DFT results

Calculations on InGaS3 [Cmc21] (-3% uniaxial strain along [100], other dimensions held) with rVV10 yield a strain energy of 7.165 meV atom⁻¹ and a uniaxial stress (tension positive) of -3.428 GPa. Calculations on zinc-blende mercury telluride (under uniaxial strain of +1% in the [111] direction) with DFT-r2SCAN yield a strain energy of 0.558 meV atom⁻¹ and a uniaxial stress (tension positive) of 0.515 GPa. With BEEF-vdW, we obtain for the scandium indium nitride Sc<sub>4</sub>In<sub>3</sub>N<sub>7</sub> [R3m] (under uniaxial strain of -4.5% in the [0001] direction) a strain energy of 25.21 meV atom⁻¹ and a uniaxial stress (tension positive) of -14.26 GPa. With Stillinger-Weber (force field), we obtain for hexagonal cadmium telluride ((11-20)-plane biaxial strain: +1%) a strain energy of 1.161 meV atom⁻¹ and a direction-averaged in-plane stress σ<sub>ip</sub> (positive for tension) of 0.537 GPa. Calculations on Pb<sub>3</sub>SeTe<sub>2</sub> [Immm] ((001)-plane biaxial strain: +1%) with DFT (LDA) yield a strain energy of 1.977 meV atom⁻¹ and a direction-averaged in-plane stress σ<sub>ip</sub> (positive for tension) of 0.984 GPa. With OFR2, we obtain for MgZn5S3Se3 [P3m1] (+1.2% biaxial strain in the (0001) plane) a strain energy of 2.321 meV atom⁻¹ and a direction-averaged in-plane stress σ<sub>ip</sub> (positive for tension) of 1.686 GPa. Calculations on ordered Cs<sub>1.5</sub>Rb<sub>0.5</sub>Te [P-4m2] ((001)-plane biaxial strain: -1.5%) with r²SCAN+D3(BJ) yield a strain energy of 1.434 meV atom⁻¹ and a direction-averaged in-plane stress σ<sub>ip</sub> (positive for tension) of -0.271 GPa. With DFT-PBEsol, we obtain for cubic perovskite CsYbCl<sub>3</sub> [Pm-3m] (under uniaxial strain of +1.6% in the [110] direction) a strain energy of 0.779 meV atom⁻¹ and a uniaxial stress (tension positive) of 0.570 GPa. With Stillinger-Weber (force field), we obtain for Cd<sub>4</sub>HgSeTe<sub>4</sub> [I-4] (under uniaxial strain of +1.2% in the [110] direction) a strain energy of 0.741 meV atom⁻¹ and a uniaxial stress (tension positive) of 0.612 GPa. With DFT-PBEsol, we obtain for NaAg2InCl6 [R3] (-3% biaxial strain in the (0001) plane) a strain energy of 6.061 meV atom⁻¹ and a direction-averaged in-plane stress σ<sub>ip</sub> (positive for tension) of -1.326 GPa. With TM, we obtain for Al<sub>2</sub>B<sub>3</sub>N<sub>5</sub> [Imm2] ((001)-plane biaxial strain: +1%) a strain energy of 2.250 meV atom⁻¹ and a direction-averaged in-plane stress σ<sub>ip</sub> (positive for tension) of 5.046 GPa. Calculations on SiAsS [P-1] (under uniaxial strain of +2.4% in the [100] direction) with vdW-DF3-opt1 yield a strain energy of 0.958 meV atom⁻¹ and a uniaxial stress (tension positive) of 0.561 GPa.